We ran phonons alone in r2SCAN, at 300 K on Sc3S4 in I4/mmm and found that its electron MFP at 300 K is 9.3 nm and its phonon-limited electrical resistivity at 300 K is 25.62 μΩ·cm.
When Ga4TiO8 in C2/m is calculated with r2SCANh, the static dielectric constant is 30.1.
We ran HSE06 hybrid DFT on La3Au3Bi4 in I-43d and found that its V/N is 27.8 Å³/atom.
When hexagonal Pd2Ge in P-62m is calculated with r2SCAN meta-GGA, the λ⟨ω²⟩ (r2SCAN, with any SOC correction) is 55 meV² and the electron-phonon-coupling-weighted log-average phonon energy is 9.5 meV.
We ran r2SCAN meta-GGA on ZrCuSiAs-type LaZnAsO and found that its r2SCAN-BTE κl ∥ a at 300 K is 7.63 W/(m·K), its r2SCAN lattice thermal conductivity κL in the b direction at 300 K from the phonon Boltzmann equation is 7.63 W/(m·K), its lattice contribution to the c-axis thermal conductivity at 300 K from Boltzmann transport theory at the r2SCAN level is 3.12 W/(m·K), its thermal-conductivity-weighted median phonon mean free path at 300 K from r2SCAN BTE calculations is 21.5 nm, its isotropic average of the lattice thermal conductivity tensor at 300 K without isotopic disorder (phonon Boltzmann equation, r2SCAN meta-GGA) is 6.17 W/(m·K) and its relative weight of four-phonon processes in the scattering of heat-conducting phonons at 300 K (r2SCAN Boltzmann transport) is 7.0 %.
When permingeatite (Cu3SbSe4) is calculated with r2SCAN meta-GGA, the RMS Fermi velocity vF,rms is 3.37 10⁵ m/s, the ωp,a is 1.90 eV, the b-axis plasma frequency is 1.90 eV and the plasma frequency ωp along c is 1.48 eV.
We ran r2SCAN meta-GGA on CuMg2GaSe4 in I-4 and found that its formation energy is -1.00 eV/atom.
When Ta2Nb2C3 in C2/m is calculated with r2SCAN meta-GGA, the crystallographic density Dx is 11.11 g cm⁻³, the energy above the lowest-energy combination of other phases is 10 meV atom⁻¹ and the Fermi-level density of states is 0.36 per eV per atom.
When La2ZnNiO6 in R-3 is calculated with r2SCAN+U, the formation energy is -2.55 eV/atom.
We ran r2SCAN meta-GGA on Fe5B6 in Cmmm and found that its crystallographic density Dx is 6.62 g cm⁻³, its energy above the lowest-energy combination of other phases is 53 meV atom⁻¹, its cohesive energy (E_coh) is 5.67 eV/atom and its Fermi-level density of states is 0.47 per eV per atom.
We ran r2SCAN meta-GGA on BiCu3S4 in Pmn21 and found that its V/N is 20.2 Å³/atom.
We ran r2SCAN meta-GGA on CaGd2Te4 in C2/m and found that its computed band gap is 1.39 eV.